gold [Fm-3m], cleavage fracture on (110) planes, cut across the 1.46 Å interlayer gap; r2SCAN; density of broken bonds 49.9 per nm²; longitudinal elastic stiffness along the plane's normal 180 GPa